Calculated properties

r2SCAN+SOC run on Mg2ZrPt3 [P-3m1], neutral point defect V(Pt) (next to 5 Mg and 3 Zr), 36-atom cell finished: DOS near EF (about ±0.4 eV) = 0.448 states/eV per atom
DFT (PBEsol) run on IrNi2AgO6 [R3], point defect Se(O) (4-fold site), 1 in 24 finished: DOS near EF (about ±0.4 eV) = 0.632 states/eV per atom, spin polarisation near the Fermi level = -10.63 %, cell spin magnetic moment = 5.096 Bohr magnetons, max. atomic spin moment ms = 1.157 Bohr magnetons
DFT-LDA run on NiHg4 [Im-3m], neutral Ni vacancy, 25-atom cell finished: DOS near EF (about ±0.4 eV) = 0.382 states/eV per atom
r2SCAN+rVV10 run on cubic Laves phase TaCr2 finished: DOS near EF (about ±0.4 eV) = 0.936 states/eV per atom
HSE12 run on Y6GaBi2 [P-62m], neutral point defect Ga(i), 27-atom cell finished: DOS near EF (about ±0.4 eV) = 0.679 states/eV per atom
DFT (PBEsol) run on Ir2RhCo4Ni [P4/mmm], neutral Rh-on-Ni antisite, 32-atom cell finished: DOS near EF (about ±0.4 eV) = 1.508 states/eV per atom, spin polarisation near the Fermi level = -6.08 %, cell spin magnetic moment = 18.07 Bohr magnetons, max. atomic spin moment ms = 0.998 Bohr magnetons
HISS run on YRhPt2 [P4/mmm] finished: DOS near EF (about ±0.4 eV) = 0.640 states/eV per atom
DFT-LDA run on CaMgAgAu4 [I-4m2] finished: DOS near EF (about ±0.4 eV) = 0.309 states/eV per atom
r2SCAN meta-GGA run on Fe2Pd8Sb [C2/m] finished: DOS near EF (about ±0.4 eV) = 0.567 states/eV per atom, spin polarisation near the Fermi level = -43.40 %, max. atomic spin moment ms = 3.533 Bohr magnetons
r2SCAN meta-GGA run on Ba2As [I4/mmm], point defect Sn(As), 1 in 10 finished: DOS near EF (about ±0.4 eV) = 0.468 states/eV per atom
r2SCAN meta-GGA run on LaYPd2 [P4/mmm] finished: DOS near EF (about ±0.4 eV) = 0.732 states/eV per atom
DFT (PBEsol) run on Ti5O [C2/c] finished: DOS near EF (about ±0.4 eV) = 0.864 states/eV per atom